* Ru self-diffusion in bulk hcp Ru: PBEsol (remark: the same calculation in r2SCAN missed its lab check) Ru vacancy formation energy 3.11 eV, energy required to form a Ru self-interstitial 9.16 eV